Relaxed structures from a DFT study of the reaction RhCl(CO)2* → Rh(CO)2* + Cl* on Si-terminated MnP-type RhSi(011) (axes b < a < c) precovered with 20.2 Rh per nm²

They can include metastable forms and reference structures, such as a clean host or a free molecule. Learned potentials proposed many of the starting structures, and made any amorphous part.

A slab (Rh80Si48), relaxed in rev-vdW-DF2 with the first 48 atoms held:
128
Lattice="13.2151 0 0 -5.5688 11.9845 0 0 0 25" pbc="T T F"
Si 12.645 1.027 6
Si 5.431 1.414 6
Si 7.949 4.023 6
Si 0.735 4.41 6
Si 3.253 7.019 6
Si 9.255 7.406 6
Si -1.443 10.016 6
Si 4.559 10.403 6
Rh 10.353 0.718 6.726
Rh 1.421 2.201 6.726
Rh 5.657 3.714 6.726
Rh 9.94 5.197 6.726
Rh 0.961 6.71 6.726
Rh 5.244 8.194 6.726
Rh -3.735 9.707 6.726
Rh 0.548 11.19 6.726
Rh 3.475 0.243 6.992
Rh 7.711 1.756 6.992
Rh -1.221 3.239 6.992
Rh 3.015 4.752 6.992
Rh 7.298 6.235 6.992
Rh -1.681 7.748 6.992
Rh 2.602 9.231 6.992
Rh 6.838 10.744 6.992
Si 3.701 2.543 7.718
Si 9.702 2.93 7.718
Si -0.995 5.539 7.718
Si 5.006 5.926 7.718
Si 7.524 8.535 7.718
Si 0.31 8.922 7.718
Si 2.828 11.531 7.718
Si -4.386 11.918 7.718
Si 0.161 2.173 8.795
Si 6.162 2.559 8.795
Si 8.68 5.169 8.795
Si 1.466 5.556 8.795
Si 3.984 8.165 8.795
Si -3.23 8.552 8.795
Si -0.712 11.161 8.795
Si 5.289 11.548 8.795
Rh 6.848 0.35 9.521
Rh 11.084 1.863 9.521
Rh 2.152 3.346 9.521
Rh 6.388 4.859 9.521
Rh -2.544 6.343 9.521
Rh 1.692 7.856 9.521
Rh 5.975 9.339 9.521
Rh -3.004 10.852 9.521
Rh 4.23 1.405 9.764
Rh 8.448 2.924 9.773
Rh -0.471 4.406 9.76
Rh 3.756 5.932 9.779
Rh 8.052 7.399 9.763
Rh -0.938 8.914 9.773
Rh 3.356 10.407 9.784
Rh 7.577 11.922 9.764
Si 1.981 1.064 10.525
Si 10.49 4.057 10.546
Si 5.79 7.07 10.541
Si 8.225 9.724 10.524
Si 9.099 0.737 10.563
Si 4.39 3.736 10.552
Si -0.289 6.718 10.56
Si 1.097 10.05 10.561
Si 0.902 3.357 11.538
Si 6.883 3.711 11.55
Si 5.609 0.328 11.563
Si 11.605 0.772 11.591
Si 9.425 6.314 11.566
Si 2.209 6.757 11.572
Si 4.731 9.372 11.571
Si -2.473 9.694 11.572
Rh 3.307 0.018 12.278
Rh 7.619 1.542 12.321
Rh -1.376 3.106 12.302
Rh 2.917 4.563 12.291
Rh 7.128 6.048 12.259
Rh -1.776 7.518 12.303
Rh 2.466 9.098 12.319
Rh 6.745 10.55 12.254
Rh 0.639 1.018 12.425
Rh 4.888 2.459 12.444
Rh 8.749 8.486 12.443
Rh 9.122 4.02 12.452
Rh 0.244 5.517 12.504
Rh 4.463 7.077 12.469
Rh -0.243 10.013 12.481
Rh 4.11 11.562 12.521
Si -4.429 10.898 13.556
Si 9.618 2.048 13.72
Si 4.817 5.062 13.75
Si 6.731 8.01 13.72
Si 2.937 1.917 13.789
Si -1.717 4.928 13.842
Si 0.161 8.001 13.759
Si 2.099 11.011 13.794
Rh 5.716 0.254 13.943
Rh 1.058 3.222 13.889
Rh 6.685 3.77 13.909
Rh 9.56 6.233 13.923
Rh 2.137 6.829 13.947
Rh 11.597 0.859 14.021
Rh 4.862 9.34 13.968
Rh -2.565 9.641 14.006
Rh 6.958 10.567 15.035
Rh 7.728 1.642 15.135
Rh 7.204 6.147 15.135
Rh 3.434 0.102 15.229
Rh 0.774 0.704 15.172
Rh 4.784 2.344 15.229
Rh 8.837 3.981 15.2
Rh 2.983 4.647 15.188
Rh -1.612 7.364 15.181
Rh 8.649 8.287 15.207
Rh 2.62 9.186 15.237
Rh 0.256 5.266 15.306
Rh 4.385 6.867 15.262
Rh -0.34 9.781 15.296
Rh 3.962 11.53 15.254
Rh -0.446 2.859 15.872
Rh 10.305 2.065 15.996
Rh 5.455 4.613 16.139
Rh -2.165 4.765 16.094
Rh 0.847 7.594 16.119
Rh 6.204 8.396 16.125
Rh 1.468 11.374 16.114
Rh 2.309 2.404 16.195
Rh -3.871 10.491 16.173
